Relaxed structures from a DFT study of Te on S's site beside a vacancy of S in the same plane in free-standing monolayer 2H-MoS2

They can include metastable forms and reference structures, such as a clean host or a free molecule. Learned potentials proposed many of the starting structures, and made any amorphous part.

A slab (Mo36S70Te, charge -2, net moment 2 μB), relaxed in r2SCAN+rVV10:
107
Lattice="19.0338 0 0 -9.5169 16.4837 0 0 0 19" pbc="T T F"
S 15.85 1.813 7.742
S -1.583 4.573 7.691
S 1.611 4.567 7.741
S 14.255 4.575 7.709
S 0.003 7.339 7.719
S -3.178 7.35 7.712
S 3.176 1.821 7.805
S 6.346 1.825 7.788
S 9.505 1.826 7.775
S 12.666 1.819 7.753
S 4.769 4.576 7.778
S 7.933 4.579 7.785
S 11.097 4.58 7.768
S 3.175 7.336 7.769
S 6.349 7.331 7.788
S 9.519 7.331 7.79
S 12.689 7.333 7.774
S -4.762 10.083 7.783
S -1.59 10.089 7.765
S 1.584 10.08 7.774
S 4.759 10.082 7.79
S 7.934 10.082 7.803
S 11.105 10.082 7.802
S -6.349 12.829 7.814
S -3.18 12.83 7.793
S -0.006 12.826 7.784
S 3.169 12.822 7.791
S 6.346 12.827 7.804
S 9.52 12.831 7.818
S -7.938 15.579 7.835
S -4.768 15.569 7.81
S -1.596 15.566 7.789
S 1.575 15.561 7.779
S 4.758 15.564 7.786
S 7.939 15.577 7.824
S 0.006 1.826 7.858
Mo -3.164 5.493 9.21
Mo -0.007 5.488 9.225
Mo 9.512 -0.001 9.337
Mo 12.676 0 9.327
Mo 15.846 0.008 9.343
Mo 4.77 2.748 9.343
Mo 7.932 2.746 9.339
Mo 11.096 2.744 9.32
Mo 14.26 2.749 9.284
Mo 17.396 2.799 9.272
Mo 3.174 5.505 9.314
Mo 6.347 5.495 9.339
Mo 9.523 5.493 9.337
Mo 12.702 5.489 9.307
Mo -4.744 8.235 9.315
Mo -1.588 8.234 9.29
Mo 1.572 8.237 9.312
Mo 4.755 8.246 9.336
Mo 7.933 8.243 9.348
Mo 11.111 8.24 9.342
Mo -3.17 10.99 9.336
Mo -0.006 10.991 9.33
Mo 3.163 10.988 9.342
Mo -1.588 13.737 9.345
Mo 1.578 13.737 9.341
Mo 3.18 0.003 9.378
Mo 6.347 0 9.352
Mo 1.616 2.78 9.356
Mo -6.338 10.987 9.357
Mo 6.34 10.992 9.354
Mo 9.519 10.991 9.363
Mo -7.928 13.74 9.378
Mo -4.755 13.738 9.363
Mo 4.749 13.74 9.35
Mo 7.924 13.739 9.367
Mo 9.51 16.473 9.403
S 14.356 4.578 10.83
S -3.126 7.249 10.838
S -0.048 7.257 10.839
S 6.353 1.837 10.901
S 9.522 1.834 10.888
S 12.692 1.844 10.863
S 3.195 1.852 10.911
S 15.834 1.9 10.858
S 1.539 4.635 10.861
S 4.748 4.589 10.888
S 7.936 4.579 10.892
S 11.127 4.574 10.877
S 3.153 7.328 10.874
S 6.338 7.325 10.895
S 9.526 7.32 10.897
S 12.716 7.309 10.875
S -4.739 10.05 10.894
S -1.585 10.047 10.87
S 1.567 10.055 10.885
S 4.746 10.069 10.899
S 7.927 10.07 10.909
S 11.112 10.063 10.909
S -6.334 12.813 10.921
S -3.164 12.811 10.905
S -0.003 12.813 10.896
S 3.16 12.819 10.9
S 6.329 12.821 10.912
S 9.512 12.82 10.924
S -7.92 15.568 10.943
S -4.745 15.568 10.922
S -1.581 15.568 10.901
S 1.582 15.572 10.892
S 4.74 15.584 10.898
S 7.894 15.568 10.924
Te -0.078 1.98 11.309

A slab (Mo36S70Te, charge -2), relaxed in r2SCAN+rVV10:
107
Lattice="19.0338 0 0 -9.5169 16.4837 0 0 0 19" pbc="T T F"
S -1.574 4.594 7.689
S 1.651 4.572 7.731
S 14.243 4.582 7.725
S 0.019 7.341 7.723
S 3.178 1.82 7.81
S 6.344 1.82 7.798
S 9.498 1.82 7.784
S 12.648 1.808 7.758
S 15.859 1.823 7.777
S 4.785 4.579 7.785
S 7.937 4.581 7.796
S 11.095 4.582 7.785
S -3.175 7.295 7.761
S 3.196 7.348 7.768
S 6.362 7.339 7.802
S 9.526 7.337 7.812
S 12.692 7.33 7.803
S -4.761 10.065 7.813
S -1.592 10.066 7.784
S 1.591 10.085 7.783
S 4.77 10.096 7.807
S 7.942 10.093 7.828
S 11.107 10.085 7.833
S -6.355 12.829 7.843
S -3.186 12.815 7.817
S -0.01 12.816 7.8
S 3.174 12.827 7.809
S 6.352 12.842 7.832
S -4.776 15.564 7.832
S -1.602 15.556 7.803
S 1.57 15.553 7.792
S 4.763 15.573 7.815
S -0.051 1.883 7.937
S 9.518 12.845 7.853
S -7.955 15.598 7.866
S 7.933 15.599 7.862
Mo 0.043 5.47 9.189
Mo 7.93 2.744 9.349
Mo 11.086 2.74 9.331
Mo 14.23 2.741 9.298
Mo 17.269 2.912 9.347
Mo 15.854 5.369 9.259
Mo 3.193 5.516 9.316
Mo 12.694 5.483 9.335
Mo -4.743 8.214 9.344
Mo -1.569 8.208 9.307
Mo 1.589 8.241 9.312
Mo 4.767 8.255 9.346
Mo -0.005 10.978 9.344
Mo -0.012 16.476 9.348
Mo 3.149 16.481 9.344
Mo 3.176 0.013 9.4
Mo 15.84 0.024 9.384
Mo 19.012 0.012 9.437
Mo 4.771 2.748 9.352
Mo 1.65 2.813 9.366
Mo 6.355 5.499 9.35
Mo 9.522 5.493 9.354
Mo 7.939 8.249 9.369
Mo 11.114 8.238 9.371
Mo -6.334 10.984 9.387
Mo -3.167 10.973 9.361
Mo 3.167 10.992 9.357
Mo 6.346 11.002 9.378
Mo 9.523 10.999 9.393
Mo -4.757 13.733 9.387
Mo -1.591 13.728 9.362
Mo 1.575 13.731 9.357
Mo 4.749 13.746 9.375
Mo -7.929 13.753 9.409
Mo 7.921 13.755 9.402
Mo -3.173 16.481 9.367
S -3.117 7.194 10.84
S -0.018 7.225 10.828
S 6.351 1.837 10.912
S 9.513 1.828 10.899
S 12.667 1.836 10.88
S 3.2 1.862 10.93
S 15.772 1.92 10.922
S 14.323 4.533 10.884
S 4.756 4.592 10.897
S 7.935 4.576 10.906
S 11.116 4.567 10.896
S 1.558 4.653 10.87
S 3.167 7.336 10.879
S 6.343 7.328 10.909
S 9.525 7.318 10.92
S 12.715 7.302 10.907
S -4.732 10.036 10.921
S -1.578 10.022 10.889
S 1.572 10.05 10.898
S 4.75 10.074 10.915
S 7.929 10.075 10.934
S 11.115 10.064 10.938
S -6.334 12.815 10.949
S -3.163 12.801 10.926
S -0.006 12.802 10.91
S 3.156 12.819 10.919
S 6.327 12.829 10.941
S -4.747 15.57 10.94
S -1.585 15.562 10.915
S 1.572 15.566 10.906
S 4.728 15.589 10.924
S 9.513 12.83 10.955
S -7.924 15.589 10.971
S 7.892 15.587 10.965
Te -0.095 2.036 11.311

A slab (Mo36S70Te, charge +1, net moment 1 μB), relaxed in HSE06:
107
Lattice="18.902 0 0 -9.451 16.3696 0 0 0 19" pbc="T T F"
S 6.293 1.821 7.746
S 9.448 1.821 7.733
S 12.603 1.821 7.729
S 15.777 1.802 7.733
S 1.58 4.573 7.743
S 4.73 4.554 7.745
S 7.878 4.554 7.74
S 11.027 4.558 7.735
S 14.177 4.578 7.704
S -3.173 7.262 7.71
S 0.025 7.251 7.723
S 3.157 7.29 7.746
S 6.306 7.286 7.745
S 9.453 7.286 7.746
S 12.598 7.284 7.747
S -4.733 10.003 7.75
S -1.578 9.989 7.742
S 1.578 10.001 7.744
S 4.73 10.012 7.748
S -0.004 12.727 7.742
S 3.153 12.732 7.748
S -1.585 15.459 7.743
S 1.574 15.458 7.737
S -0.026 1.816 7.836
S 3.127 1.827 7.784
S -1.564 4.545 7.769
S 7.88 10.014 7.756
S 11.024 10.012 7.758
S -6.31 12.738 7.767
S -3.16 12.73 7.75
S 6.305 12.738 7.76
S 9.451 12.741 7.773
S -7.895 15.474 7.799
S -4.747 15.467 7.767
S 4.735 15.459 7.754
S 7.887 15.468 7.795
Mo 15.742 5.459 9.241
Mo 3.143 0.007 9.333
Mo 6.298 0.003 9.297
Mo 9.45 0.002 9.283
Mo 12.6 0.003 9.284
Mo 15.739 0.003 9.321
Mo 4.73 2.74 9.3
Mo 7.877 2.732 9.286
Mo 11.027 2.735 9.277
Mo 14.19 2.747 9.261
Mo 1.57 2.78 9.334
Mo 17.279 2.757 9.293
Mo 0.014 5.461 9.27
Mo 3.164 5.477 9.296
Mo 6.306 5.465 9.291
Mo 9.455 5.462 9.289
Mo 12.605 5.459 9.287
Mo -1.576 8.144 9.269
Mo -4.723 8.18 9.295
Mo 1.574 8.185 9.297
Mo 4.731 8.195 9.296
Mo 7.879 8.19 9.298
Mo 11.027 8.188 9.3
Mo -6.3 10.911 9.308
Mo -3.152 10.903 9.293
Mo -0.001 10.904 9.288
Mo 3.149 10.913 9.296
Mo 6.3 10.917 9.304
Mo 9.452 10.915 9.312
Mo -7.878 13.641 9.328
Mo -4.727 13.641 9.309
Mo -1.578 13.638 9.291
Mo 1.572 13.64 9.289
Mo 4.722 13.642 9.303
Mo 7.87 13.637 9.323
Mo 9.441 16.357 9.375
S 6.309 1.825 10.842
S 9.456 1.823 10.828
S 12.609 1.836 10.817
S 15.71 1.855 10.838
S 11.031 4.546 10.831
S 1.577 4.613 10.847
S 4.738 4.56 10.844
S 7.882 4.55 10.836
S 14.219 4.552 10.81
S -3.13 7.226 10.815
S -0.021 7.241 10.825
S 3.16 7.293 10.844
S 6.305 7.28 10.843
S 9.452 7.274 10.844
S 12.602 7.273 10.841
S -4.718 9.996 10.847
S -1.575 9.971 10.826
S 1.569 10.004 10.842
S 4.723 10.008 10.848
S -3.144 12.723 10.844
S -0.003 12.726 10.836
S 3.141 12.732 10.844
S -1.571 15.461 10.836
S 1.571 15.465 10.832
S 3.168 1.845 10.865
S 7.874 10.002 10.853
S 11.028 10 10.856
S -6.292 12.724 10.863
S 6.286 12.726 10.86
S 9.448 12.724 10.87
S -7.86 15.445 10.893
S 7.84 15.437 10.886
S -4.714 15.461 10.86
S 4.702 15.462 10.852
Te -0.056 1.924 11.296

A slab (Mo36S70Te, charge +1, net moment 1 μB), relaxed in rev-vdW-DF2:
107
Lattice="19.0201 0 0 -9.5101 16.4719 0 0 0 19" pbc="T T F"
S 6.335 1.832 7.742
S 9.507 1.832 7.729
S 12.677 1.829 7.718
S 15.877 1.827 7.72
S -1.573 4.57 7.676
S 1.578 4.593 7.732
S 4.759 4.581 7.74
S 7.927 4.582 7.739
S 11.101 4.586 7.732
S 14.277 4.6 7.688
S -3.183 7.301 7.696
S 0.014 7.289 7.711
S 3.172 7.33 7.739
S 6.344 7.331 7.746
S 9.515 7.328 7.746
S 12.679 7.327 7.74
S -4.76 10.061 7.748
S -1.589 10.056 7.732
S 1.585 10.059 7.741
S 4.76 10.073 7.748
S -3.181 12.81 7.748
S -0.003 12.805 7.739
S 3.172 12.809 7.747
S -1.595 15.554 7.738
S 1.583 15.553 7.733
S 4.767 15.558 7.75
S -0.027 1.837 7.827
S 3.151 1.834 7.772
S 7.928 10.074 7.758
S 11.094 10.073 7.758
S -6.349 12.815 7.766
S 6.344 12.818 7.759
S 9.511 12.819 7.773
S -7.944 15.571 7.795
S -4.774 15.561 7.764
S 7.934 15.565 7.786
Mo -3.133 5.466 9.231
Mo 3.168 0.009 9.346
Mo 6.338 0.004 9.312
Mo 9.507 -0.001 9.298
Mo 12.68 0.004 9.296
Mo 15.841 0.017 9.329
Mo 7.93 2.748 9.302
Mo -1.628 2.827 9.287
Mo 1.583 2.791 9.338
Mo 4.756 2.754 9.313
Mo 11.097 2.752 9.29
Mo 14.276 2.762 9.264
Mo -0.037 5.465 9.265
Mo 3.177 5.505 9.303
Mo 6.342 5.499 9.308
Mo 9.515 5.492 9.306
Mo 12.7 5.491 9.295
Mo -4.746 8.218 9.303
Mo -1.585 8.197 9.273
Mo 1.576 8.229 9.305
Mo 4.753 8.24 9.313
Mo 7.932 8.237 9.318
Mo 11.1 8.237 9.316
Mo -6.334 10.976 9.326
Mo -3.17 10.972 9.308
Mo -0.006 10.967 9.302
Mo 3.168 10.976 9.313
Mo 6.337 10.987 9.324
Mo 9.51 10.98 9.331
Mo -7.927 13.73 9.345
Mo -4.758 13.723 9.325
Mo -1.585 13.722 9.306
Mo 1.581 13.727 9.305
Mo 4.75 13.727 9.32
Mo 7.921 13.726 9.339
Mo 9.494 16.465 9.381
S 12.691 1.848 10.848
S 14.34 4.574 10.83
S -3.128 7.244 10.835
S -0.043 7.259 10.846
S 6.348 1.837 10.875
S 9.518 1.832 10.863
S 3.186 1.855 10.896
S 15.821 1.894 10.857
S 1.554 4.635 10.866
S 4.756 4.585 10.875
S 7.931 4.576 10.872
S 11.113 4.574 10.862
S 3.167 7.328 10.874
S 6.341 7.323 10.88
S 9.517 7.316 10.882
S 12.693 7.31 10.873
S -4.74 10.045 10.878
S -1.586 10.029 10.859
S 1.571 10.055 10.873
S 4.749 10.066 10.885
S 7.922 10.062 10.89
S 11.101 10.059 10.892
S -6.331 12.803 10.899
S -3.163 12.801 10.879
S -0.003 12.803 10.87
S 3.159 12.81 10.879
S 6.325 12.81 10.896
S 9.507 12.807 10.906
S 7.889 15.546 10.915
S -7.915 15.554 10.922
S -4.743 15.558 10.894
S -1.581 15.556 10.872
S 1.582 15.563 10.866
S 4.738 15.569 10.881
Te -0.07 1.968 11.324

A slab (Mo36S70Te), relaxed in rev-vdW-DF2:
107
Lattice="19.0201 0 0 -9.5101 16.4719 0 0 0 19" pbc="T T F"
S 9.505 1.832 7.746
S 12.675 1.828 7.732
S 15.88 1.826 7.738
S -1.577 4.573 7.673
S 1.579 4.594 7.737
S 11.098 4.586 7.745
S 14.276 4.6 7.702
S -3.183 7.302 7.706
S 0.014 7.295 7.714
S 3.175 7.333 7.749
S -1.588 10.063 7.741
S -0.029 1.838 7.84
S 3.154 1.833 7.784
S 6.335 1.832 7.758
S 4.758 4.582 7.754
S 7.927 4.583 7.756
S 6.344 7.329 7.761
S 9.512 7.329 7.762
S 12.678 7.328 7.752
S -4.761 10.064 7.758
S 1.586 10.062 7.752
S 4.758 10.075 7.763
S 7.928 10.075 7.773
S 11.094 10.074 7.773
S -6.349 12.817 7.782
S -3.18 12.812 7.762
S -0.003 12.809 7.754
S 3.172 12.812 7.763
S 6.343 12.817 7.776
S 9.51 12.82 7.788
S -7.944 15.571 7.808
S -4.774 15.562 7.779
S -1.594 15.556 7.757
S 1.583 15.554 7.75
S 4.766 15.558 7.764
S 7.933 15.566 7.801
Mo -3.126 5.464 9.24
Mo 6.337 0.003 9.33
Mo 9.509 0.002 9.316
Mo 12.679 0.005 9.314
Mo 15.845 0.011 9.343
Mo 7.927 2.749 9.32
Mo -1.629 2.843 9.297
Mo 1.584 2.791 9.346
Mo 4.757 2.756 9.328
Mo 11.098 2.751 9.306
Mo 14.275 2.762 9.276
Mo -0.043 5.467 9.258
Mo 3.168 5.51 9.312
Mo 6.341 5.496 9.325
Mo 9.518 5.494 9.323
Mo 12.698 5.493 9.306
Mo -4.745 8.22 9.312
Mo -1.586 8.2 9.279
Mo 1.576 8.224 9.312
Mo 4.754 8.242 9.326
Mo 7.927 8.239 9.334
Mo 11.101 8.236 9.331
Mo -6.335 10.976 9.34
Mo -3.17 10.97 9.32
Mo -0.003 10.971 9.315
Mo 3.164 10.979 9.328
Mo 6.338 10.984 9.34
Mo 9.511 10.983 9.347
Mo -4.756 13.726 9.341
Mo -1.587 13.723 9.323
Mo 1.581 13.726 9.323
Mo 4.751 13.731 9.336
Mo 3.164 0.008 9.361
Mo -7.926 13.729 9.36
Mo 7.919 13.726 9.354
Mo 9.494 16.466 9.396
S 14.343 4.576 10.842
S -3.126 7.244 10.845
S 6.345 1.838 10.892
S 9.518 1.835 10.88
S 12.693 1.85 10.863
S 3.182 1.858 10.907
S 15.824 1.9 10.869
S 1.542 4.636 10.873
S 4.748 4.589 10.89
S 7.931 4.578 10.889
S 11.117 4.576 10.879
S -0.047 7.257 10.852
S 3.163 7.329 10.888
S 6.338 7.323 10.896
S 9.516 7.317 10.897
S 12.696 7.31 10.887
S -4.74 10.043 10.893
S -1.585 10.028 10.867
S 1.571 10.05 10.887
S 4.747 10.066 10.9
S 7.922 10.064 10.908
S 11.102 10.059 10.908
S -6.331 12.803 10.914
S -3.163 12.799 10.894
S -0.004 12.801 10.887
S 3.159 12.811 10.896
S 6.326 12.81 10.912
S 9.507 12.808 10.923
S 7.889 15.546 10.934
S -7.917 15.553 10.94
S -4.746 15.559 10.911
S -1.581 15.557 10.889
S 1.583 15.563 10.884
S 4.739 15.571 10.9
Te -0.069 1.965 11.327

A slab (Mo36S70Te, charge -1, net moment 1 μB), relaxed in rev-vdW-DF2:
107
Lattice="19.0201 0 0 -9.5101 16.4719 0 0 0 19" pbc="T T F"
S 12.658 1.818 7.73
S 15.869 1.825 7.744
S -1.57 4.583 7.673
S 1.618 4.573 7.72
S 14.256 4.591 7.698
S -3.176 7.299 7.723
S 0.014 7.328 7.701
S 3.183 7.337 7.743
S 3.161 1.826 7.793
S 6.336 1.825 7.768
S 9.497 1.827 7.752
S 4.772 4.576 7.756
S 7.93 4.58 7.762
S 11.093 4.583 7.75
S 6.352 7.33 7.766
S 9.517 7.33 7.772
S 12.682 7.327 7.764
S -4.758 10.062 7.774
S -1.591 10.063 7.753
S 1.588 10.074 7.752
S 4.763 10.081 7.768
S 7.934 10.08 7.785
S 11.099 10.076 7.79
S -6.347 12.819 7.802
S -3.182 12.811 7.779
S -0.008 12.811 7.763
S 3.172 12.817 7.769
S 6.347 12.825 7.787
S 9.514 12.828 7.807
S 1.575 15.55 7.756
S -7.944 15.578 7.827
S -4.773 15.559 7.796
S -1.599 15.552 7.768
S 4.764 15.561 7.772
S 7.934 15.576 7.818
S -0.034 1.854 7.874
Mo 15.866 5.414 9.242
Mo 0.012 5.48 9.216
Mo 6.339 0.001 9.345
Mo 9.504 -0.001 9.325
Mo 12.669 0.002 9.319
Mo 7.926 2.746 9.328
Mo 11.089 2.745 9.31
Mo 4.763 2.753 9.336
Mo 14.25 2.752 9.277
Mo 17.336 2.868 9.314
Mo 3.181 5.509 9.305
Mo 6.347 5.496 9.329
Mo 9.518 5.491 9.33
Mo 12.692 5.485 9.312
Mo -4.741 8.215 9.322
Mo -1.578 8.204 9.289
Mo 1.582 8.233 9.302
Mo 4.759 8.245 9.325
Mo 7.931 8.241 9.342
Mo 11.104 8.234 9.343
Mo -3.167 10.971 9.335
Mo -0.003 10.974 9.323
Mo 3.165 10.983 9.332
Mo 6.34 10.989 9.348
Mo -1.588 13.723 9.337
Mo 1.578 13.726 9.331
Mo 4.749 13.735 9.345
Mo 3.17 0.009 9.379
Mo 15.837 0.018 9.354
Mo 19.003 0.001 9.411
Mo 1.607 2.796 9.357
Mo -6.331 10.976 9.358
Mo 9.514 10.987 9.362
Mo -7.924 13.735 9.379
Mo -4.754 13.726 9.361
Mo 7.918 13.734 9.369
S -3.122 7.215 10.842
S -0.027 7.248 10.842
S 6.347 1.839 10.904
S 9.514 1.832 10.888
S 12.678 1.843 10.866
S 3.189 1.86 10.921
S 15.794 1.91 10.889
S 1.554 4.646 10.871
S 4.751 4.592 10.892
S 7.931 4.577 10.896
S 11.114 4.57 10.885
S 14.328 4.551 10.861
S 3.164 7.33 10.878
S 6.338 7.324 10.899
S 9.517 7.315 10.906
S 12.701 7.302 10.894
S -4.733 10.035 10.907
S -1.58 10.025 10.878
S 1.574 10.048 10.889
S 4.747 10.067 10.902
S 7.922 10.066 10.917
S 11.104 10.057 10.921
S -6.33 12.803 10.933
S -3.16 12.797 10.912
S -0.002 12.8 10.897
S 3.158 12.811 10.903
S 6.324 12.815 10.922
S 9.505 12.813 10.937
S -4.743 15.559 10.929
S -1.58 15.556 10.903
S 1.579 15.56 10.892
S 4.733 15.575 10.908
S 7.886 15.558 10.946
S -7.917 15.563 10.958
Te -0.084 1.991 11.327
